Crystal	System	Method	Remark	Result
glassy InGaZnO4	metal atom (of those within 4 Å) whose 1s level changes most at an O vacancy (charge +2)	LAK on r2SCAN geometries	such values missed their lab check; a learned potential made the glass; some sites include a lasting rearrangement of the glass	average absolute value of e²qQ/h (C_Q) for ⁷¹Ga at 11 such sites occupied by gallium 31.6 MHz; smallest magnitude of the ⁷¹Ga quadrupole coupling constant C_Q over 11 sites where the metal is Ga 10.4 MHz; maximum magnitude of C_Q(⁷¹Ga) over 11 such Ga sites 66.2 MHz; site-to-site variation (1σ) in the magnitude of the ⁷¹Ga nuclear quadrupole coupling constant C_Q among 11 gallium sites 21.2 MHz
α-quartz SiO2(0001) with 9.7 geminal silanols per nm², then modified (added HCl: 4.2 per nm²)	recoil ejection of H3O from the surface, kick along the outward normal to the group H3O as a whole, which has no covalent bonds to the surface and whose O is outermost, 1.44 nm² cell at 0 K	DFT-r2SCAN	-	mean O-H bond length within the group (before the kick) 1.02 Å; H-Cl distance at its nearest contact with the surface (before the kick) 1.9 Å; Σq_Bader of the group before the kick 0.70 e; q_Bader of the kicked O (before the kick) -1.36 e